Simulation summary

adsorbate-free Ti(0001), C atom (in C5H7O; bonded to H and 2 C, and to Ti of the surface) of reacted acetylacetone (enol) (split into C5H7O (on Ti), O (on Ti) and H (on Ti)), adsorbed at a surface density of 0.84 × 10¹⁴ per cm²; PBEsol ΔSCF on r2SCAN+rVV10 geometries (remark: its lab check passed, but had no case like this; other products may be lower); C 1s core-level binding energy (CLBE, Fermi-level reference, aligned to one measured peak): 284.07 eV